Computed values

With r²SCAN, we obtain for K6Nb5V5O28 (P31m) a formation energy of -2.64 eV per atom.
Calculations on α-mercury(II) iodide (P42/nmc) with HSE06+D3 yield a calculated least direct gap of 2.05 eV, a calculated band gap with spin-orbit coupling of 1.70 eV, a density of 6.52 g/cm³ and an energy above competing phases of -73 meV/atom. When it is measured, the band gap is 2.13 eV (tetragonal, 298 K), the band gap is 2.15 eV (298 K) and the density is 6.3 g/cm³ (α (red, tetragonal)).
With RPBE, we obtain for the (0001) surface of Y5Ge3 (P63/mcm) (remark: on (0001), next to Y) a barrier to splitting gaseous CH4 in RPBE of 0.94 eV, a barrier to splitting adsorbed CH4 in RPBE of 1.03 eV, a transition-state energy for splitting CH4 in RPBE of 0.94 eV and an energy of CH4's fragments side by side in RPBE of -0.48 eV.
With HSE, we obtain for MgWN2 (R3m) a formation energy of -0.91 eV per atom.